Simulation summary

compound, symmetry, functional, remark, E_f [eV atom⁻¹]
ordered InP0.5As0.25Sb0.25, "Pmm2, no. 25", DFT-r2SCAN, doubtful: it includes the strain energy of another functional's geometry, -0.30
ordered Mg0.75Zn0.25O, "C2/m, no. 12", MACE-MPA-0+D3(BJ) (machine-learned potential), -, -2.60